- the fcc Cu(111) / 14.9 O atoms per nm² / hcp Ru(0001) junction, listed from the bottom up, matched at 13:12 surface cells, strained by up to 1.4%, each crystal's close-packed rows turned from the last one's by 16°: PBEsol + Landauer transport (remark: the same calculation in r2SCAN missed its lab check on sharp joins of pure metals; an idealized interface) Sharvin-corrected specific resistance 2.91 fΩ m², average electron reflection coefficient, incident from the bottom Cu 75.3 %, mean electron reflection probability for incidence from the upper Ru 84.1 %, Landauer G/A 0.2736 ×10¹⁵ S/m²
- fcc Al(111) / C54 TiSi2(001) junction, listed from the bottom up, matched at 3:1 surface cells, strained by up to 1.5%, close-packed rows parallel, with a the shortest axis and c the longest: LAK + Landauer transport (remark: the same calculation in r2SCAN missed its lab check on sharp joins of pure metals; an idealized interface) Sharvin-corrected specific resistance 1.47 fΩ m², average electron reflection coefficient, incident from the bottom Al 74.3 %, mean electron reflection probability for incidence from the upper TiSi2 31.2 %, Landauer G/A 0.3599 ×10¹⁵ S/m²
- the asymmetric 51.7° grain boundary (6 -8 5)/(2 0 -1) (Σ25) in CsCl-type RuAl: PBEsol + Landauer transport (remark: the same calculation in r2SCAN missed its lab check on pure metals' clean boundaries; a form of nearly equal energy has another resistance) Sharvin-corrected specific resistance 1.36 fΩ m², electron reflection coefficient R (mean), (6 -8 5) side incidence 65.4 %, electron reflection coefficient R (mean), (2 0 -1) side incidence 64.4 %, Landauer G/A 0.4774 ×10¹⁵ S/m²
- NiSi grain boundary (MnP structure type, asymmetric, 47°, planes (-1 0 1)/(0 0 -1)): r2SCAN + Landauer transport (remark: this method missed its lab check on pure metals' clean boundaries; may depend on the cell's size; may not be converged) Sharvin-corrected specific resistance 2.36 fΩ m², electron reflection coefficient R (mean), (-1 0 1) side incidence 61.4 %, electron reflection coefficient R (mean), (0 0 -1) side incidence 53.3 %, Landauer G/A 0.2429 ×10¹⁵ S/m²
- bcc Mo(110) / C11b WSi2(110) junction, stacking from bottom to top, 10:4 coincidence cell, strain ≤ 0.7%, close-packed rows rotated by 5° from one crystal to the next: r2SCAN + Landauer transport (remark: this method missed its lab check on sharp joins of pure metals; an idealized interface; sensitive to the cell, as the crystal has few channels; a lower structure may exist) Sharvin-corrected specific resistance 8.75 fΩ m², average electron reflection coefficient, incident from the bottom Mo 93.3 %, mean electron reflection probability for incidence from the upper WSi2 41.7 %, Landauer G/A 0.07712 ×10¹⁵ S/m²
- Σ5 (430)/(100)[001] asymmetric tilt grain boundary in CsCl-type IrAl: r2SCAN + Landauer transport (remark: this method missed its lab check on pure metals' clean boundaries; may not be converged) Sharvin-corrected specific resistance 7.75 fΩ m², electron reflection coefficient R (mean), (430) side incidence 70.4 %, electron reflection coefficient R (mean), (100) side incidence 71.7 %, Landauer G/A 0.09168 ×10¹⁵ S/m²
- the bcc Mo(110) / 4 atomic planes of rock-salt TaN(001) / bcc Mo(110) junction, listed from the bottom up, matched at 7:5:7 surface cells, strained by up to 0.9%, each crystal's close-packed rows turned from the last one's by 9° then 9°: r2SCAN + Landauer transport (remark: this method missed its lab check on sharp joins of pure metals; an idealized interface) Sharvin-corrected specific resistance 4.89 fΩ m², mean electron reflection probability 85.1 %, Landauer G/A 0.1739 ×10¹⁵ S/m²
- hcp Ru twin boundary with twin plane (31-42): r2SCAN + Landauer transport (remark: this method missed its lab check) Sharvin-corrected specific resistance 0.841 fΩ m², mean electron reflection probability 56.5 %, Landauer G/A 0.6720 ×10¹⁵ S/m²
- fcc Cu(111) / AlNi-terminated Cmmm Ni5Al3(001) junction, bottom-up layer order, 14:3 surface-cell ratio, up to 2.5% applied strain, close-packed rows parallel: LAK + Landauer transport (remark: the same calculation in r2SCAN missed its lab check on sharp joins of pure metals; an idealized interface) Sharvin-corrected specific resistance 1.54 fΩ m², average electron reflection coefficient, incident from the bottom Cu 68.3 %, mean electron reflection probability for incidence from the upper Ni5Al3 41.1 %, Landauer G/A 0.3549 ×10¹⁵ S/m²
- hcp Hf twin boundary with twin plane (31-44): LAK + Landauer transport (remark: the same calculation in r2SCAN missed its lab check) Sharvin-corrected specific resistance 2.40 fΩ m², mean electron reflection probability 55.2 %, Landauer G/A 0.2306 ×10¹⁵ S/m²
- asymmetric 48.2° grain boundary (5 -7 1)/(-1 -1 1) (Σ15) in L12 Al3Sc: r2SCAN + Landauer transport (remark: this method missed its lab check on pure metals' clean boundaries) Sharvin-corrected specific resistance 1.98 fΩ m², electron reflection coefficient R (mean), (5 -7 1) side incidence 53.4 %, electron reflection coefficient R (mean), (-1 -1 1) side incidence 51.4 %, Landauer G/A 0.2644 ×10¹⁵ S/m²
- interface between hcp Ti(0001) and hcp Ru(0001), lowest-energy arrangement of 3 small cells, stack read upward, surface cells matched 13:16, imposed strain up to 1.1%, close-packed-row misorientation 14°, two-plane interfacial mixing by random swaps of ~50% of those planes' atoms: LAK + Landauer transport (remark: the same calculation in r2SCAN missed its lab check on sharp joins of pure metals; the mixing is imposed, and needn't be stable; may not be converged) Sharvin-corrected specific resistance 2.38 fΩ m², average electron reflection coefficient, incident from the bottom Ti 54.7 %, mean electron reflection probability for incidence from the upper Ru 83.0 %, Landauer G/A 0.2895 ×10¹⁵ S/m²
- C54 TiSi2(001) / 7 atomic planes of Ti-terminated rock-salt TiN(111) / C54 TiSi2(001) junction, in bottom-up order, commensurate supercell of 3:7:3 surface cells, at most 3% strain, close-packed directions of adjacent crystals misoriented by 18° then 18°, a shortest and c longest: r2SCAN + Landauer transport (remark: this method missed its lab check on sharp joins of pure metals; an idealized interface) Sharvin-corrected specific resistance 3.14 fΩ m², mean electron reflection probability 63.1 %, Landauer G/A 0.2007 ×10¹⁵ S/m²
- Σ7 (321)[-111] symmetric tilt grain boundary in bcc Mo: r2SCAN + Landauer transport (remark: this method missed its lab check; may not be converged) Sharvin-corrected specific resistance 0.762 fΩ m², mean electron reflection probability 47.6 %, Landauer G/A 0.6246 ×10¹⁵ S/m²
- the CsCl-type RuAl(110) / about 5 Å of melt-quenched TaN / CsCl-type RuAl(110) junction, mean of 3 small samples, listed from the bottom up, close-packed rows parallel: r2SCAN + Landauer transport (remark: this method missed its lab check on sharp joins of pure metals; a learned potential made the glass; the film has reacted with the leads; it has moments that may be an artifact) Sharvin-corrected specific resistance 3.79 fΩ m²
- melt-quenched W2B interlayer about 10 Å thick between bcc W(110) electrodes, 3 small samples averaged, order bottom to top, close-packed directions aligned: r2SCAN + Landauer transport (remark: this method missed its lab check on sharp joins of pure metals; a learned potential made the glass; the film has reacted with the leads) Sharvin-corrected specific resistance 3.03 fΩ m²